compound & space group & case & theory & remark & result \\
\hline
Eu-substituted m-phase Hf0.5Zr0.5O2 (P21/c) with a Eu cation fraction of 18.8% and a compensating O-vacancy fraction of 4.69% & - & fully relaxed, single Hf13Zr13Eu6O61 SQS & r2SCAN+rVV10 & - & mean static permittivity (at fixed strain) 18.1; lowest principal static permittivity (at fixed strain) 16.0; middle principal static permittivity (at fixed strain) 18.8; highest principal static permittivity (at fixed strain) 19.7 \\
amorphous InGaZnO4 (cooled at 3 K/ps) & - & In atom (neighbours O at 2.07, 2.10, 2.11, 2.16 and 2.17 Å; nearest metal Zn at 3.01 Å; 4.92 Å from the defect) at an O vacancy (charge +1; the missing O was bonded to 2 In and 1 Ga; nearest metals Ga at 1.7 Å, In at 1.9 Å, In at 2.4 Å, Zn at 3.2 Å and Zn at 3.3 Å) & HSE06 on r2SCAN geometries & not checked against measurements; a learned potential made the glass; this method's Ga and In couplings were 30 to 70% too small in two measured radicals; the isotropic part lacks core polarization; this form is never the stable one in HSE06 & isotropic ¹¹⁵In hyperfine coupling 38.5 MHz; principal ¹¹⁵In hyperfine value (smallest in size) 33.9 MHz; principal ¹¹⁵In hyperfine value (middle in size) 34.7 MHz; principal ¹¹⁵In hyperfine value (largest in size) 47.0 MHz \\
C3H4NS⁺(aq) & - & singlet; ligand, in any protonation state: thiazole & B3LYP-D4/C-PCM with no outer waters & - & N-H bond length of the most positive H 1.025 Å; zero-point energy 179.4 kJ/mol \\
O vacancy with added H and F near the interface of amorphous Al2O3 on bixbyite In2O3(001) & - & 0.0 Å past interface 1 into the bixbyite In2O3 & HISS & one site in one model; not checked against measurements & passivation reaction energy (negative if exothermic) exchanging atoms with H2 molecules and F2 molecules (Fermi level at mid-gap of bixbyite In2O3) -6.48 eV; passivation reaction energy (negative if exothermic) from HF (Fermi level at mid-gap of bixbyite In2O3) -3.44 eV \\
H interstitial near the Al2O3/Al0.25Ga0.75N(0001) interface & - & a-Al2O3 on Ga-face Al0.25Ga0.75N(0001), interface 1, 5.0 Å into the a-Al2O3, 1 O neighbours for q = +1, 2 Al for q = -1 & HSE06 hybrid DFT & one site in one model; its depth differs with its charge; this method missed its lab check; includes rebonding & mass-weighted displacement ΔQ between the charge states (+1/-1) 8.3 amu^½ Å \\
gaseous Fe(C4H6)(CO)2 & - & name: (butadiene)dicarbonyliron & ωB97M-V//ωB97X-D3(BJ) & not checked against measurements; a ground state's spin is unsure; spin-contaminated & vertical electron affinity 1.03 eV \\
a-TiO2 (4.1 OH/nm²) & - & MoCl5 adsorbed on a full inhibitor layer of (dimethylamino)trimethylsilane (bound by SiMe3(NMe2) + H* → SiC3H9* + C2H7N; 3.4 per nm²), lateral cell area: 1.46 nm² & HSE06-D3(BJ)//r2SCAN+rVV10 & not checked against measurements; one patch of a glass that a learned potential made & molecular adsorption energy (negative if bound) -0.66 eV \\
H-terminated Si0.5Ge0.5(100)-(2×1) (one H per dimer atom) & - & band of the symmetric N-C stretch of CH3 bonded to N (mixed with the rock of CH3 bonded to N; 3 modes per cell) at the reacting site after the step Si-H* + Hf(NMe2)4 → Si-Hf(NMe2)3* + HNMe2, lateral cell size 1.2 nm² & r2SCAN+rVV10 & one random arrangement of the alloy; the product may have lower forms & mean length of the stretching bonds 1.450 Å; Cartesian force constant between the bond's two atoms (along the bond) 20.1 eV/Å²; share of the named motion in the band 52 % \\
amorphous SiO2 with a surface OH density of 4.1 nm⁻² & - & band of the rock of CH2 bonded to C and N (mixed with the rock of CH3 bonded to C; 2 modes per cell) at the reacting site after the step O-H* + O-Hf(NEtMe)3* → (O)2Hf(NEtMe)2* + HNEtMe (earlier: Hf(NEtMe)4 binds at O-H and loses NEtMe as HNEtMe), lateral cell size 1.5 nm² & r2SCAN+rVV10 & one small patch, and a learned potential made the glass; the product may have lower forms & share of the named motion in the band 47 % \\
a-Ga-Zn-O (cation ratio Ga:Zn = 1:1) & - & Zn atom (bonded to 4 O at 1.92 to 2.25 Å), defect-free, melt-quenched sample 2 & HSE06 on r2SCAN geometries & such values missed their lab check; a learned potential made the glass & quadrupole coupling C_Q of ⁶⁷Zn 30.0 MHz \\
transfer of CH2CHCHCH2 from adsorbed Ir(CH2CHCHCH2) to the Ir(211) surface, leaving an Ir adatom & - & - & r2SCAN+rVV10//rev-vdW-DF2 & this method puts whole depositions too far uphill & reaction energy (each species adsorbed separately) -0.02 eV \\
4H-silicon carbide & - & cobalt at the silicon position, 4H polytype, charge -2, spin 3/2, on the hexagonal site of Si, about C3v symmetry, nucleus: C with 3 Si at 1.82 Å and 1 Co at 2.03 Å, 2.03 Å from the atom with the most spin & PBEsol on HSE06 geometries & - & isotropic ¹³C hyperfine coupling a 3.34 MHz; axial ¹³C hyperfine coupling b (A∥ = a + 2b) 2.64 MHz; net spin on the atom (in its Voronoi cell) 0.094 electrons \\
Si-Si bond cleavage in Si(SiH3)2(OH)-SiH3 (a cluster model of silicon) by HF in aqueous solution & - & 1 M etchant, 6 more waters treated explicitly, associative channel & ωB97M-V/C-PCM//B3LYP-D4 & this method missed its lab check & Gibbs energy barrier at 25 °C (largest rise from the reactants or any minimum reached first) 106.3 kJ/mol; log10 of the Eyring rate per bond in s⁻¹ (25 °C, 1 mol/L of etchant) -5.8 \\
the gas-phase dissociative ionization e⁻ + TiOBr2 → TiBr2 + O⁺ + 2 e⁻ & - & - & CCSD(T)//ωB97X-D3(BJ) & not checked against measurements; a large triples correction & thermochemical threshold energy at 0 K 20.32 eV \\
amorphous mixed oxide of indium, gallium and zinc in the atomic proportions 1:1:4 & - & O atom (bonded to 1 Ga and 3 Zn; 2.86 Å from the defect) at an O vacancy (charge +2; the missing O was bonded to 1 In and 3 Zn; nearest metals Zn at 1.9 Å, Zn at 2.1 Å, In at 2.2 Å, Zn at 2.5 Å and Zn at 3.6 Å) & LAK on r2SCAN geometries & such values missed their lab check; a learned potential made the glass; the sign means little, as η is near 1 & quadrupole coupling C_Q of ¹⁷O 2.89 MHz \\
layered hexagonal (held flat) AlN with Be on 12.5% of the cation sites and Si on 12.5% of the cation sites & - & stress-free, one quasi-random Al36Be6Si6N48 cell & r2SCAN+rVV10 & - & effective coordination number of N 4.3; mean bond length of N 1.895 Å \\
aqueous cleavage of the Ge-Ge bond of Ge(OGeH3)3-GeH3 (a cluster model of germanium under its native oxide) by OH⁻ & - & 1 M etchant, 3 more waters treated explicitly, associative channel & PBE0-D3(BJ)/SMD//B3LYP-D4 & this method missed its lab check & Gibbs energy of the reactant complex relative to the separated reactants (25 °C) 31.4 kJ/mol; Gibbs energy of the first transition state relative to the separated reactants (Ge-O forms, 25 °C) 55.3 kJ/mol; Gibbs energy of the first intermediate relative to the separated reactants (adduct, 25 °C) 26.2 kJ/mol; Gibbs energy of the second transition state relative to the separated reactants (Ge-Ge breaks, 25 °C) 78.4 kJ/mol; Gibbs energy of the second intermediate relative to the separated reactants (with the bond broken and a new group on the center, 25 °C) 59.9 kJ/mol; Gibbs energy of the third transition state relative to the separated reactants (H transfer, 25 °C) 74.1 kJ/mol \\
hydroxylated m-ZrO2(-111) with 4.5 bridging OH/nm² & - & reaction Mo(C6H6)2 → Mo(C6H6)* + C6H6, 1.33 nm² surface unit cell, gas-phase pressure of 10 Pa & transition-state theory on r2SCAN+rVV10 & this method missed its lab check on sticking probabilities; a lower path may exist; from a constrained structure, not a true saddle; with estimated vibrations & Arrhenius activation energy of the reaction from the adsorbed state (250 °C) 2.32 eV; log10 of the prefactor of the reaction from the adsorbed state in s⁻¹ (250 °C) 12.2; log10 of the rate constant of the reaction from the adsorbed state in s⁻¹ (250 °C) -10.1 \\
diamond cubic silicon & Fd-3m & interstitial titanium atom, total magnetization (μB): 3 for q = +1, 2 for q = 0 & HSE06 hybrid DFT & this level is far from its measurements; such values missed their lab check & relaxation energy (charge +1, from the geometry of charge 0) 0.05 eV; Huang Rhys factor (charge +1, from the geometry of charge 0) 1.6; effective phonon energy (charge +1, along the +1/0 configuration coordinate) 29 meV; relaxation energy (charge 0, from the geometry of charge +1) 0.04 eV; Huang Rhys factor (charge 0, from the geometry of charge +1) 1.4; effective phonon energy (charge 0, along the +1/0 configuration coordinate) 27 meV \\
F_O substitution in the W(110)/amorphous SiO2/W(110) sandwich containing 1.8 extra O per nm² & - & mixed Si/W site (1 Si, 2 W), 3.0 Å from the electrode's outermost plane at interface 1, 8.8×10¹³ cm⁻² & LAK & one site in one model; the defect moves or rebonds away from this site & number of Bader electrons that the electrode gains from the defect 0.56; Bader charge of the F atom -0.90 e \\
electron-impact ion-pair formation from gas-phase AsO2Cl giving AsOCl⁺ and O⁻ & - & - & ωB97M-V//ωB97X-D3(BJ) & not checked against measurements; unsure, as CCSD(T) disagrees & thermochemical threshold energy at 0 K 11.85 eV \\
atom of hydrogen bound to the Si-terminated (112) face of tetragonal MoSi2 already covered with 12.1 extra silicon atoms per square nanometer & - & simulation cell of 1.24 nm² in the surface plane & rev-vdW-DF2 & the surface itself rearranges; the layer rearranges into a lower form than its reference & net Bader charge on the adsorbate -0.63 e; work function change on adsorption -0.22 eV; highest harmonic wavenumber of the adsorbate 2037 cm-1 \\
reaction Ru(CH2CHCH2)2(cod)(g) + 28 H2O(g) → Ru(s) + 14 CO2(g) + 39 H2(g) & - & cod: 1,5-cyclooctadiene & r2SCAN+rVV10//rev-vdW-DF2 & this method missed its lab check, putting depositions too far uphill & electronic reaction energy 16.31 eV; reaction free energy with each gas at 1 bar (200 °C) -3.37 eV; reaction free energy with each gas at 1 bar (300 °C) -6.02 eV; reaction free energy with each gas at 1 bar (400 °C) -8.78 eV \\
gaseous Zr(C14H18Si2)(NEt2)2 (C14H18Si2 has SMILES C[Si]1(C)c2ccc[c-]2[Si](C)(C)c2ccc[c-]21) & - & from the crystal with space group P21/c, 4 formula units per primitive cell & rev-vdW-DF2 & - & dipole moment 0.18 D; mean Zr-N bond length 2.119 Å; mean Zr-C bond length 2.590 Å \\